Simulation summary

Na2LiRhH6 (Fm-3m) was studied in HSE06 hybrid DFT, where its theoretical band gap equals 4.4 eV.

The (11-20) facet of MgCdZnSe3 (magnesium cadmium zinc selenide) (P3m1) (10.4 Å slab) was studied in rSCAN (remark: doubtful: it includes the strain energy of another functional's geometry), where its surface energy equals 0.4 J/m2.

A 2D sheet of CaCdI4 (calcium cadmium iodide) (C2/m) (layer number N = 1) was studied in rVV10, where its ionization potential equals 6.6 eV.

Within r2SCAN meta-GGA, a neutral Sr interstitial in SrLa4Te5 (strontium lanthanum telluride) (I4/mmm) (cell size N_atoms = 30) is found to have a density of states within about 0.4 eV of the Fermi level of 0.623 states/eV per atom.

NbCrPt6 (P4/mmm) was studied in r2SCAN meta-GGA, where its lattice constant a equals 3.948 Å and its lattice constant c equals 7.862 Å.

Within PET-OMat-S (machine-learned potential), Sc2SiS (R-3m) is found to have a shear modulus (Hill average) of 40.21 GPa, a Young's modulus (Hill average) of 103.2 GPa, an elastic constant C11 of 114.8 GPa, an elastic constant C12 of 53.82 GPa, an elastic constant C13 of 60.67 GPa and an elastic constant C33 of 138.5 GPa.

Within HISS, the (010) facet of Mg2CdZnSe4 (magnesium cadmium zinc selenide) (Cm) (8.3 Å slab) is found to have a theoretical smallest direct gap of 3.564 eV.

The (010) surface of Ba6NO3F2 (C2/m) (17.6 Å film) was studied in DFT (PBEsol), where its surface energy equals 0.4 J/m2.

Within DFT-LDA, Se at the C position in CV2 (P-3m1) (1/9 substitution) is found to have a density of states within about 0.4 eV of the Fermi level of 0.715 states/eV per atom.

Mo3VS6Se2 (Imm2) was studied in r2SCAN-L (remark: doubtful), where its density of states within about 0.4 eV of the Fermi level equals 0.312 states/eV per atom.

CuCoTiSe4 (copper cobalt titanium selenide) (Imma) was studied in PET-OMat-S (machine-learned potential), where its bulk modulus equals 82 GPa.

A neutral Hf interstitial in Ba2LaHfO6 (barium lanthanum hafnium oxide) (C2/m) (cell size N_atoms = 30) was studied in r2SCAN meta-GGA (remark: doubtful: the average over energy may be far from the value at the Fermi level itself, and can even change the other way), where its density of states within about 0.4 eV of the Fermi level equals 0.089 states/eV per atom.